r2SCAN+rVV10 predicts that a-SiBaYON (26.7 at.% Si, 7.6 at.% Ba, 3.8 at.% Y, 51.9 at.% O and 9.9 at.% N) (remark: a learned potential made the glass; this method failed its lab check; its conductivities tend to be low) has a Allen-Feldman thermal conductivity (100 K) of 0.336 W/(m K), a Allen-Feldman thermal conductivity (150 K) of 0.454 W/(m K), a Allen-Feldman thermal conductivity (200 K) of 0.538 W/(m K), a Allen-Feldman thermal conductivity (250 K) of 0.599 W/(m K), a Allen-Feldman thermal conductivity (400 K) of 0.708 W/(m K) and a Allen-Feldman thermal conductivity (500 K) of 0.747 W/(m K).